DFT-r2SCAN predicts that InNbF6 (space group R-3m) has an unsigned quadrupole coupling constant (QCC) of Nb of 12.7 MHz, a highest pure quadrupole resonance frequency of niobium of 2.11 MHz, a main component V_zz of the EFG tensor at F of 2.34 ×10²¹ V/m² and an EFG asymmetry (F) of 0.81.
DFT-r2SCAN gives Ti4ZnBi2 (space group I4/mcm) an unsigned quadrupole coupling constant (QCC) of Zn of 11.8 MHz, a highest pure quadrupole resonance frequency of zinc of 3.55 MHz, a main component V_zz of the EFG tensor at Bi of -8.89 ×10²¹ V/m², an EFG asymmetry (Bi) of 0.84, an unsigned quadrupole coupling constant (QCC) of Bi of 90.7 MHz and a highest pure quadrupole resonance frequency of bismuth of 14.2 MHz.
DFT-r2SCAN predicts that La6CoIn2Ga (space group R-3) has an unsigned quadrupole coupling constant (QCC) of Co of 5.62 MHz, a highest pure quadrupole resonance frequency of cobalt of 1.11 MHz, a main component V_zz of the EFG tensor at In of 6.73 ×10²¹ V/m², an EFG asymmetry (In) of 0.02, an unsigned quadrupole coupling constant (QCC) of In of 126 MHz and a highest pure quadrupole resonance frequency of indium of 20.9 MHz.
DFT-r2SCAN gives La2Pd4InGa (space group P-3m1) an unsigned quadrupole coupling constant (QCC) of In of 339 MHz, a highest pure quadrupole resonance frequency of indium of 56.5 MHz, a main component V_zz of the EFG tensor at Ga of 10.2 ×10²¹ V/m², an EFG asymmetry (Ga) of 0.00, an unsigned quadrupole coupling constant (QCC) of Ga of 42.2 MHz and a highest pure quadrupole resonance frequency of gallium of 21.1 MHz.
DFT-r2SCAN predicts that LaCu4Al (space group Cmmm) has an unsigned quadrupole coupling constant (QCC) of Al of 1.91 MHz and a highest pure quadrupole resonance frequency of aluminum of 0.569 MHz.
DFT-r2SCAN gives TaV2Sb (space group P42/mmc) an unsigned quadrupole coupling constant (QCC) of V of 3.10 MHz, a highest pure quadrupole resonance frequency of vanadium of 0.595 MHz, a main component V_zz of the EFG tensor at Sb of -5.93 ×10²¹ V/m², an EFG asymmetry (Sb) of 0.50, an unsigned quadrupole coupling constant (QCC) of Sb of 77.8 MHz and a highest pure quadrupole resonance frequency of antimony of 22.3 MHz.
DFT-r2SCAN predicts that PrZnGa (space group P6_3/mmc) has an unsigned quadrupole coupling constant (QCC) of Ga of 11.6 MHz and a highest pure quadrupole resonance frequency of gallium of 5.82 MHz.
DFT-r2SCAN gives Ca4NiGa (space group C2/c) an unsigned quadrupole coupling constant (QCC) of Ga of 27.2 MHz and a highest pure quadrupole resonance frequency of gallium of 13.7 MHz.
DFT-r2SCAN gives NiCoS4 (space group P2_1/c) an unsigned quadrupole coupling constant (QCC) of Co of 23.4 MHz and a highest pure quadrupole resonance frequency of cobalt of 4.71 MHz.
DFT-r2SCAN gives Pd5Zn2As (space group Pbam) an unsigned quadrupole coupling constant (QCC) of As of 59.2 MHz and a highest pure quadrupole resonance frequency of arsenic of 30.2 MHz.
DFT-r2SCAN gives GdLuCu2Ge2 (space group P3m1) an unsigned quadrupole coupling constant (QCC) of Lu of 177 MHz and a highest pure quadrupole resonance frequency of lutetium of 38.0 MHz.
DFT-r2SCAN gives ScTi2W (space group P4/mmm) an unsigned quadrupole coupling constant (QCC) of Ti of 9.45 MHz, a highest pure quadrupole resonance frequency of titanium of 2.03 MHz, a main component V_zz of the EFG tensor at W of 14.5 ×10²¹ V/m² and an EFG asymmetry (W) of 0.00.
DFT-r2SCAN gives GdMgCuAs2 (space group P3m1) an unsigned quadrupole coupling constant (QCC) of Mg of 1.87 MHz, a highest pure quadrupole resonance frequency of magnesium of 0.562 MHz, a main component V_zz of the EFG tensor at Cu of 2.55 ×10²¹ V/m², an EFG asymmetry (Cu) of 0.00, an unsigned quadrupole coupling constant (QCC) of Cu of 13.5 MHz and a highest pure quadrupole resonance frequency of copper of 6.77 MHz.
r2SCAN+U gives Ba3MnRu2O9 (space group P-3m1) an unsigned quadrupole coupling constant (QCC) of Ru of 6.31 MHz and a highest pure quadrupole resonance frequency of ruthenium of 1.89 MHz.
DFT-r2SCAN gives Ti2Ni2Cu2InAl (space group P-4m2) an unsigned quadrupole coupling constant (QCC) of Cu of 5.72 MHz, a highest pure quadrupole resonance frequency of copper of 3.01 MHz, a main component V_zz of the EFG tensor at In of 0.21 ×10²¹ V/m², an EFG asymmetry (In) of 0.00, an unsigned quadrupole coupling constant (QCC) of In of 3.96 MHz and a highest pure quadrupole resonance frequency of indium of 0.659 MHz.
DFT-r2SCAN predicts that Dy4O4(BO3)Cl (space group P2_1/c) has an unsigned quadrupole coupling constant (QCC) of Cl of 6.48 MHz and a highest pure quadrupole resonance frequency of chlorine of 3.28 MHz.
r2SCAN+rVV10 gives C30H28N2NiS4 (space group P-1) an unsigned quadrupole coupling constant (QCC) of Ni of 63.7 MHz and a highest pure quadrupole resonance frequency of nickel of 31.9 MHz.
r2SCAN+rVV10 gives LaIn3Bi2 (space group C2/c) an unsigned quadrupole coupling constant (QCC) of Bi of 238 MHz and a highest pure quadrupole resonance frequency of bismuth of 39.3 MHz.
DFT-r2SCAN gives Ti2Nb2GaC3 (space group P6_3/mmc) an unsigned quadrupole coupling constant (QCC) of Nb of 11.9 MHz, a highest pure quadrupole resonance frequency of niobium of 1.98 MHz, a main component V_zz of the EFG tensor at Ga of -14.3 ×10²¹ V/m², an EFG asymmetry (Ga) of 0.00, an unsigned quadrupole coupling constant (QCC) of Ga of 58.9 MHz and a highest pure quadrupole resonance frequency of gallium of 29.5 MHz.
r2SCAN+U gives β-BaV2(P2O7)2 an unsigned quadrupole coupling constant (QCC) of V of 10.5 MHz and a highest pure quadrupole resonance frequency of vanadium of 2.25 MHz.
DFT-r2SCAN gives Y2RhIr4B4 (space group Fmmm) an unsigned quadrupole coupling constant (QCC) of B of 0.851 MHz and a highest pure quadrupole resonance frequency of boron of 0.451 MHz.
DFT-r2SCAN predicts that NiZnBi (space group P21/m) has an unsigned quadrupole coupling constant (QCC) of Zn of 30.0 MHz, a highest pure quadrupole resonance frequency of zinc of 9.00 MHz, a main component V_zz of the EFG tensor at Bi of -22.9 ×10²¹ V/m², an EFG asymmetry (Bi) of 0.86, an unsigned quadrupole coupling constant (QCC) of Bi of 233 MHz and a highest pure quadrupole resonance frequency of bismuth of 36.5 MHz.
DFT-r2SCAN predicts that Sc2TaPt9 (space group P4/mmm) has an unsigned quadrupole coupling constant (QCC) of Ta of 245 MHz and a highest pure quadrupole resonance frequency of tantalum of 52.5 MHz.
DFT-r2SCAN predicts that Y2MgZrO (space group P4/mmm) has an unsigned quadrupole coupling constant (QCC) of O of 0.029 MHz and a highest pure quadrupole resonance frequency of oxygen of 0.009 MHz.
r2SCAN+U gives La2MgMoO6 (space group P-1) an unsigned quadrupole coupling constant (QCC) of Mg of 2.90 MHz, a highest pure quadrupole resonance frequency of magnesium of 0.793 MHz, a main component V_zz of the EFG tensor at Mo of -10.3 ×10²¹ V/m², an EFG asymmetry (Mo) of 0.13, an unsigned quadrupole coupling constant (QCC) of Mo of 5.50 MHz and a highest pure quadrupole resonance frequency of molybdenum of 1.64 MHz.
DFT-r2SCAN predicts that LaRh2GeP (space group P4/nmm) has an unsigned quadrupole coupling constant (QCC) of Ge of 40.7 MHz, a highest pure quadrupole resonance frequency of germanium of 6.79 MHz, a main component V_zz of the EFG tensor at P of -1.56 ×10²¹ V/m² and an EFG asymmetry (P) of 0.00.
r2SCAN+rVV10 gives BiO(NO3) (space group Pcca) an unsigned quadrupole coupling constant (QCC) of N of 0.631 MHz and a highest pure quadrupole resonance frequency of nitrogen of 0.554 MHz.
DFT-r2SCAN predicts that ScHf2Al2 (space group P4/mbm) has an unsigned quadrupole coupling constant (QCC) of Hf of 2127 MHz, a highest pure quadrupole resonance frequency of hafnium of 448 MHz, a main component V_zz of the EFG tensor at Al of 1.93 ×10²¹ V/m², an EFG asymmetry (Al) of 0.04, an unsigned quadrupole coupling constant (QCC) of Al of 6.85 MHz and a highest pure quadrupole resonance frequency of aluminum of 2.06 MHz.
DFT-r2SCAN predicts that Na2MnZr2S6 (space group C2/m) has an unsigned quadrupole coupling constant (QCC) of Mn of 11.8 MHz, a highest pure quadrupole resonance frequency of manganese of 3.31 MHz, a main component V_zz of the EFG tensor at Zr of 0.35 ×10²¹ V/m², an EFG asymmetry (Zr) of 0.56, an unsigned quadrupole coupling constant (QCC) of Zr of 1.48 MHz and a highest pure quadrupole resonance frequency of zirconium of 0.421 MHz.
DFT-r2SCAN gives Sr3PdIn3Sn2 (space group P-62m) an unsigned quadrupole coupling constant (QCC) of Pd of 18.6 MHz, a highest pure quadrupole resonance frequency of palladium of 5.57 MHz, a main component V_zz of the EFG tensor at In of -8.59 ×10²¹ V/m², an EFG asymmetry (In) of 0.02, an unsigned quadrupole coupling constant (QCC) of In of 160 MHz and a highest pure quadrupole resonance frequency of indium of 26.7 MHz.
DFT-r2SCAN predicts that SrZnC (space group C2/m) has an unsigned quadrupole coupling constant (QCC) of Zn of 5.07 MHz, a highest pure quadrupole resonance frequency of zinc of 1.37 MHz, a main component V_zz of the EFG tensor at C of -6.87 ×10²¹ V/m² and an EFG asymmetry (C) of 0.03.
DFT-r2SCAN gives RbBC4N4 (space group I4_1/a) an unsigned quadrupole coupling constant (QCC) of B of 0.019 MHz, a highest pure quadrupole resonance frequency of boron of 0.010 MHz, a main component V_zz of the EFG tensor at C of -4.88 ×10²¹ V/m², an EFG asymmetry (C) of 0.04, a main component V_zz of the EFG tensor at N of -8.76 ×10²¹ V/m² and an EFG asymmetry (N) of 0.02.